Computed values

We ran a collision-limit estimate on CCSD(T)//PBE0-D3(BJ) on the gas-phase reaction SeMe(vinyl) → SeMe + vinyl (remark: not checked against measurements) and found that its log10 of an upper bound on the high-pressure rate constant in s⁻¹ (200 °C) is -15.2, its log10 of an upper bound on the high-pressure rate constant in s⁻¹ (300 °C) is -9.3 and its log10 of an upper bound on the high-pressure rate constant in s⁻¹ (400 °C) is -5.1.
We ran r2SCAN+rVV10//rev-vdW-DF2 on MoOF adsorbed on Mo(110) with an N precoverage of 7.1 nm⁻² (1.12 nm² cell) (remark: the same calculation in rev-vdW-DF2 missed its lab check on clean surfaces; the layer rearranges into a higher form than its reference, and a lower one may exist) and found that its adsorption energy (negative if bound) is -4.98 eV and its change in adsorption energy from the clean surface (positive if weaker) is 0.59 eV.
We ran rev-vdW-DF2 on the band of the bend of NH bonded to two Si (the 2nd highest in wavenumber of 4 such; one mode per cell) at the reacting site before the step N-HfCl3* + NH3 → N-HfCl2(NH2)* + HCl (earlier: HfCl4 binds at N-H and loses Cl as HCl) on β-Si₃N₄(0001) covered with NH₂ (6.0 nm⁻²) and NH (6.0 nm⁻²) (1.5 nm² cell) (remark: not checked against measurements) and found that its infrared intensity (per cell, field normal to the surface) is 4.4 km/mol.
When the reaction [C2H3O2]* + AlMe2(OiPr) → Me* + [C2H3O2]AlMe(OiPr) (AlMe2(OiPr) = isopropoxodimethylaluminium) at a full inhibitor layer of acetic acid (bound by AcOH + OH* → C2H3O2* + H2O; 3.4 per nm²), less one molecule per cell, on a-SiO₂ with an OH site density of 4.1 sites/nm² (1.45 nm² cell, gas at 10 Pa) is calculated with transition-state theory on r2SCAN+rVV10 (remark: not checked against measurements; a higher saddle may lie on the way; an unconfirmed saddle; one patch of a glass that a learned potential made; the slab has a lower form; with estimated vibrations), the log10 of the prefactor of the reaction from the adsorbed state in s⁻¹ (250 °C) is 13.1 and the log10 of the rate constant of the reaction from the adsorbed state in s⁻¹ (250 °C) is -1.7.
We ran HSE06 ΔSCF on r2SCAN+rVV10 geometries on a C atom (bonded to 3 H and C; C-C 1.52 Å; one of 2 alike) of gaseous N,N'-diisopropylacetamidine (HiPr-amd) (isolated molecule) and found that its core-level C 1s binding energy (from the vacuum level, calibrated to one measured line) is 289.89 eV and its core-level C 1s binding-energy shift (relative to C bonded to 4 H in gaseous CH4) is -0.95 eV.
We ran B2GP-PLYP-D3(BJ)//ωB97X-D3(BJ) on the gas-phase dissociative electron attachment e⁻ + InMe(iPr) → InMe⁻ + iPr (remark: not checked against measurements) and found that its thermochemical threshold energy at 0 K is 0.57 eV.
We ran HSE on a P substitutional on O (PO) in monoclinic hafnium dioxide (charge 0, spin 1/2, on the O site with 3 Hf at a mean 2.08 Å, about C1 symmetry, nucleus: O with 3 Hf at 2.06 to 2.17 Å, 2.59 Å from the atom with the most spin) (remark: this charge is never the stable one) and found that its principal ¹⁷O hyperfine value (smallest in size) is -7.75 MHz, its principal ¹⁷O hyperfine value (middle in size) is -7.89 MHz, its principal ¹⁷O hyperfine value (largest in size) is -25.2 MHz and its core-polarization part of the isotropic ¹⁷O hyperfine coupling is 4.57 MHz.
We ran r2SCAN+rVV10//rev-vdW-DF2 on CH₃C(CH₂)(CH₃)N(ads) on hex. MoSi₂(101̄1) (Si-term.) (remark: the same calculation in rev-vdW-DF2 missed its lab check) and found that its formation energy (against CH4(g), NH3(g) and H2(g)) is 2.73 eV.
We ran ωB97M-V/C-PCM//B3LYP-D4 on boron–fluorine bond rupture by water in [B(OH)₃–F]⁻(aq) (3 further explicit waters, in pure water, dissociative path) (remark: this method missed its lab check) and found that its Gibbs energy barrier at 25 °C (largest rise from the reactants or any minimum reached first) is 37.0 kJ/mol and its log10 of the Eyring rate per bond in s⁻¹ (25 °C, in pure water) is 6.3.
When an intermediate of the gas-phase oxygen transfer Co(CO)3 + N2O → CoO(CO)3 + N2 (doublet, with both the old and the new bonds) is calculated with ωB97X-D3(BJ) (remark: spin-contaminated), the entropy at 298 K and 1 bar relative to the separated reactants is -118.0 J/(mol K), the Co-N distance (additional bond between the two reactants) is 2.37 Å, the Co-N Mayer bond order (additional bond between the two reactants) is 0.25, the total Hirshfeld charge on the first reactant's atoms is 0.39 e and the net spin population on the first reactant's atoms is 1.78.
We ran r2SCAN+rVV10 on aniline adsorbed on hydroxylated bixbyite Y2O3(111), with 3.1 bridging OH per nm² (coverage 0.52 per nm², intact) (remark: not checked against measurements; a bond of the surface opens) and found that its adsorption energy (negative if bound) is -1.44 eV.
We ran PBE0-D3(BJ) on r2SCAN+rVV10 geometries on the reaction Ti-O + H2O → Ti-OH + H-O of one molecule with one Ti-O bond in amorphous-phase TiO₂ (at one 2.02 Å bond picked as typical, with the attacked Ti bonded to 6 O, and the leaving O to 3 Ti at angles of 101° and 138° to the bond) (remark: a learned potential made the glass; the attacked bond doesn't fully break) and found that its calculated gap of the cell at Γ (in the product) is 4.76 eV.